Calculated properties

1. adsorbate-free Ag(111) surface, ordered monolayer of the carboxylic acid C7H5F9O2 (R-COOH → RCOO* + ½ H2, R = 1H,1H,2H,2H-perfluorohexyl), 2.32 molecules per nm², 1 per cell: BEEF-vdW on rev-vdW-DF2 geometries (remark: not checked against measurements) monolayer formation energy per molecule from the uncoated substrate and the vapor (negative values favorable) -0.46 eV, work function Φ of the uncoated substrate 4.65 eV
2. gaseous Mo(CO)5(PH3), name: pentacarbonyl(phosphine)molybdenum: G0W0@ωB97X-D3(BJ)//ωB97X-D3(BJ) (remark: not checked against measurements) binding energy of occupied level 13 counted down from the HOMO, degenerate levels counted once 34.4 eV
3. alpha-alumina, chlorine–germanium defect pair (ClO–GeAl), charge +1, spin 1/2, about C1 symmetry, nucleus: O with 3 Al at 1.86 to 1.98 Å and 1 Ge at 1.95 Å, 1.95 Å from the atom with the most spin: r2SCAN on HSE06 geometries (remark: this charge is never the stable one) local spin population from Voronoi analysis 0.116 electrons
4. hexagonal La2O3 (space group P-3m1), Hf on La's site next to a vacancy of La, charge -3, spin 1/2, about C1 symmetry, nucleus: La with 7 O at 2.32 to 2.90 Å, 3.75 Å from the atom with the most spin: HSE06 hybrid DFT (remark: not fully relaxed; probably depends on the cell's size; the isotropic part lacks core polarization) A_iso(¹³⁹La) 35.0 MHz, ¹³⁹La dipolar hyperfine term A_dip (A∥ = A_iso + 2A_dip) 4.93 MHz
5. amorphous In-Ga-Zn oxide (In:Ga:Zn = 1:4:1), O atom (bonded to 2 In and 1 Ga; 3.52 Å from the defect) at interstitial H (charge -1; as a hydroxyl; nearest metals Ga at 2.5 Å, Ga at 2.6 Å, In at 2.8 Å, Ga at 2.8 Å and Ga at 3.6 Å): LAK on r2SCAN geometries (remark: such values missed their lab check; a learned potential made the glass; metals trap two of the electrons, and in HSE06 such forms are almost never as stable as charge +1) nuclear quadrupole coupling constant C_Q of ¹⁷O 4.43 MHz
6. rutile SnO2 (space group P42/mnm), W on Sn's site, charge +1, spin 1/2, about D2h symmetry, nucleus: O with 3 Sn at 2.06 Å, 3.61 Å from the atom with the most spin, mean of 4 alike: r2SCAN on HSE06 geometries (remark: sensitive to the k-mesh; in a test radical the isotropic part was over 25% off the all-electron value) ¹⁷O A_iso -1.28 MHz, electron–nuclear dipolar coupling constant T for ¹⁷O (A∥ = A_iso + 2T) 0.23 MHz
7. Si-Cl scission by HF2⁻ (aq., Si(SiH3)3-Cl cluster for post-halogen-etch Si), 4 further explicit waters, etchant at 1 mol/L, associative path: r2SCAN-D4/SMD//B3LYP-D4 (remark: this method missed its lab check; the change with temperature is unreliable; rough, as its top isn't a saddle) log10 of the Eyring rate constant per bond (s⁻¹) at 80 °C and 1 M etchant 7.6
8. low quartz (silica), carbon–lithium defect pair (C(Si)–Li(i)), charge 0, spin 1/2, about C1 symmetry, nucleus: O with 1 C at 1.32 Å and 1 Si at 1.61 Å, 1.32 Å from the atom with the most spin: HSE06 hybrid DFT ¹⁷O A_iso -53.0 MHz, electron–nuclear dipolar coupling constant T for ¹⁷O (A∥ = A_iso + 2T) -16.5 MHz, e²qQ/h for ¹⁷O -10.4 MHz, EFG asymmetry parameter η 0.13, local spin population from Voronoi analysis 0.095 electrons, s-orbital spin population in the atom's PAW sphere 0.006 electrons
9. cubic boron nitride (space group F-43m, No. 216), carbon–hydrogen defect pair (C(B)–H(i)), charge -1, spin 1/2, about Cs symmetry, nucleus: C with 1 H at 1.03 Å and 2 N at 1.44 Å, part of the defect and with the most spin: DD-PBE0 on HSE06 geometries (remark: this charge is never the stable one) isotropic ¹³C hyperfine coupling constant 559 MHz, ¹³C anisotropic hyperfine parameter b (A∥ = a + 2b) 43.1 MHz, local spin population from Voronoi analysis 0.447 electrons
10. amorphous indium gallium zinc oxide with an atomic ratio of In:Ga:Zn = 2:1:1, Ga atom (neighbours O at 1.80, 1.90 and 1.98 Å; nearest metal In at 2.99 Å; 1.69 Å from the defect) with the most spin in its sphere at an O vacancy with one H 3.4 Å away (charge 0; as H on metal; the missing O was bonded to 3 In and 1 Zn; the metals nearest to the vacant site are Ga at 1.7 Å, In at 1.8 Å, In at 2.3 Å, Zn at 2.9 Å and In at 3.6 Å): LAK on r2SCAN geometries (remark: a learned potential made the glass; this form is never the stable one in HSE06) s-orbital spin population in the atom's PAW sphere 0.126 electrons, spin-up minus spin-down p occupancy of the atom's PAW sphere 0.108 electrons, d spin density integrated over the atom's PAW sphere 0.001 electrons
11. Si (space group Fd-3m), Ga on Si's site at the perfect screw dislocation, Burgers vector 1/2⟨110⟩, line along ⟨110⟩, core structure: glide set, reconstructed with a double period, one defect per 15.4 Å of line: dielectric-dependent r2SCAN hybrid on r2SCAN geometries (remark: the same calculation in r2SCAN missed its lab check) defect–dislocation binding energy for q = -1, positive for attraction 0.25 eV
12. GaMe3 adsorbed on amorphous Si3N4 with 4.3 F and 4.3 NH per nm², coverage 0.86 per nm², intact: r2SCAN+rVV10 (remark: one small patch, and a learned potential made the glass; the surface is metastable, as it has a lower form) shortest Ga-N bond length between adsorbate and surface 2.28 Å, largest adsorption-induced change in Ga-C bond length 0.024 Å